Compound, Symmetry, Method, n(589 nm) at 19° from the a axis, Refractive index along the b axis at 589 nm, "Refractive index (589 nm, 20° from c)"
NaLiNpSe3, P21/m, r2SCAN+rVV10 shifted to the HSE06 gap, 2.74, 3.11, 3.26